NiCrF5 (space group #15) was studied in AK13, where its maximum atom-resolved spin moment equals 2.949 μB.